compound & space group & system & method & remark & result \\
\hline
otherwise H-passivated Si(001)-(2×1) surface & - & band of the umbrella of CH3 bonded to Ge (one mode per cell) at the reacting site after the step SiH3CH3(g) → SiH3* + CH3* (at neighbouring atoms of two dimers in one row (bare Ge and bare Ge)), cell covering 2.4 square nanometres & rev-vdW-DF2 & not checked against measurements; the product may have lower forms & infrared intensity per cell for polarization perpendicular to the surface 1.0 km/mol \\
the aqueous cleavage of the Si-O bond of Si(OH)2F-OH by H3PO4 & - & 3 further explicit waters, etchant at 1 mol/L, associative path & ωB97M-V/C-PCM//B3LYP-D4 & this method missed its lab check & reactant-complex free energy at 25 °C, referenced to the free reactants 10.1 kJ mol⁻¹; Gibbs free energy of the first transition state (Si-O bond formation) relative to the separated reactants at 25 °C 31.3 kJ mol⁻¹; ΔG(INT1, adduct) at 25 °C relative to separated reactants 24.7 kJ mol⁻¹; relative free energy at 25 °C of the adduct formed as the second intermediate, with the sum of the isolated reactants set to zero 33.8 kJ mol⁻¹; TS3 free energy vs. free reactants (Si-O bond rupture, 25 °C) 38.8 kJ mol⁻¹; Gibbs free energy of the product complex relative to the separated reactants at 25 °C 10.2 kJ mol⁻¹ \\
MgF2(110) & - & reaction Mg(hfac)2* → Mg vacancy + Mg(hfac)2(g) at a top Mg atom (originally bonded to 5 F), 1.58 nm² cell & rev-vdW-DF2//r2SCAN+rVV10 & not checked against measurements; a state may be metastable & energy required for desorption of the etch product 3.47 eV \\
[Au(C$_{2}$H$_{4}$NO$_{2}$)(H$_{2}$O)] in water & - & linear, singlet, ligand bound by 1 amine N; ligand, in any protonation state: glycinate & ωB97M-V/SMD//B3LYP-D4 with no outer waters & - & IAO partial charge of Au 0.52 e; intrinsic atomic orbital charge on the glycinate ligand -0.70 e; sum of IAO atomic charges over the coordinated water molecule 0.18 e; net atomic charge of the most positive H from IAO population analysis 0.453 e \\
a-WO$_{3}$ surface (4.1 OH nm⁻²) representing the native oxide of tungsten & - & reaction HfI4 → HfI3* + I*, 1.46 nm² supercell, gas pressure 10 Pa & transition-state theory on optB88-vdW//r2SCAN+rVV10 & r2SCAN+rVV10 missed its lab check on sticking probabilities; from a constrained structure, not a true saddle; one patch of a glass that a learned potential made; the product can fall back, so it assumes a further step that takes 1 s; with estimated vibrations & lg(r$_{net}$ / s⁻¹) per site, competing pathways excluded, T = 150 °C -0.2; lg(r$_{net}$ / s⁻¹) per site, competing pathways excluded, T = 250 °C -2.1; lg(r$_{net}$ / s⁻¹) per site, competing pathways excluded, T = 350 °C -4.2; lg(r$_{net}$ / s⁻¹) per site, competing pathways excluded, T = 450 °C -5.6 \\
2H-WS$_{2}$ & P6$_{3}$/mmc & substitutional Ru impurity at the W site & HSE06 hybrid DFT & less sure for a partly filled d or f shell & (+1/0) CTL above the VBM 0.31 eV; (+1/0) CTL below the CBM 1.28 eV \\
low quartz (SiO$_{2}$) & - & F–As defect pair (F$_{\mathrm{i}}$–As$_{\mathrm{Si}}$), charge 0, atom: O with 1 Si at 1.65 Å and 1 As at 1.73 Å, 1.7 Å from the defect & PBEsol ΔSCF on r2SCAN geometries & such values missed their lab check & O 1s BE shift vs. pristine crystal 0.10 eV \\
gaseous Mn(allyl)2 & - & name: bis(allyl)manganese & ωB97M-V//ωB97X-D3(BJ) & a ground state's spin is unsure & Mn 3d contribution to the hole orbital after ionisation without geometry relaxation 70 %; C 2p contribution to the hole orbital after ionisation without geometry relaxation 22 %; Mn 4s contribution to the hole orbital after ionisation without geometry relaxation 4 %; RMS radius of the vertically ionized orbital 1.4 Å \\
a single Ir adatom on Ir(111) with Pd in a quarter of its top layer & - & - & transition-state theory on RPBE with r2SCAN+rVV10's prefactor & not checked against measurements; the added element's arrangement is assumed; the prefactor is assumed, and may be tenfold off & Γ$_{ex}$ per path for adatom exchange with a surface atom at 25 °C 3.6e-10 s⁻¹; Γ$_{ex}$ per path for adatom exchange with a surface atom at 100 °C 9.3e-06 s⁻¹; Γ$_{ex}$ per path for adatom exchange with a surface atom at 250 °C 0.99 s⁻¹; Γ$_{ex}$ per path for adatom exchange with a surface atom at 400 °C 600 s⁻¹ \\
Si_3≡Si• + Cl near the Al$_{2}$O$_{3}$/Si(001) interface & - & 0.9 Å below the upper Al$_{2}$O$_{3}$/Si(001) interface (interface 1), in the Si & TASK & one site in one model; shallow levels aren't counted; a lower structure may be missing; the passivant also bonds to other atoms & single stable charge state over the full range of E$_{F}$ in the Si gap 0.00 e \\
I in place of one Co atom 1.9 Å below the ferromagnetic Co(0001) surface & - & - & rev-vdW-DF2 & - & h_I above the clean-surface top atomic plane -1.90 Å; I offset from the lattice site 0.04 Å; shortest I–Co distance 2.55 Å; q$_{Bader}$(I) -0.07 e; change in the slab's magnetic moment -2.6 μB; largest shift in a host atom's position 0.24 Å \\
gas-phase reaction SiCpMe3 → SiCpMe2 + Me & - & - & PBE0-D3(BJ) & - & reactant Si-C distance to the leaving group 1.874 Å; Σ(Wiberg-Mayer bond orders) to the leaving ligand 0.89; relaxed bond stiffness (inverse compliance) of the bond being cleaved 283 N/m; QTAIM charge of the leaving ligand in the reactant -0.71 e; electronic dissociation energy to unrelaxed fragments 423 kJ mol⁻¹ \\